Computed values

hexagonal disodium diselenide (Na2Se2) in P63/mmc, #194 / r²SCAN+rVV10 / highest phonon frequency 252 cm-1 / mean phonon frequency 134 cm-1 / Debye temperature of the mean phonon frequency 256 K / widest phonon gap 23 cm-1 / zero point energy 24.9 meV/atom / isochoric specific heat at 298 K 0.470 J/(g K)
NASICON-type AgHf2(PO4)3 / r²SCAN / highest phonon frequency 1249 cm-1 / highest longitudinal phonon frequency at gamma 1249 cm-1 / mean phonon frequency 467 cm-1 / Debye temperature of the mean phonon frequency 895 K / widest phonon gap 353 cm-1 / zero point energy 86.8 meV/atom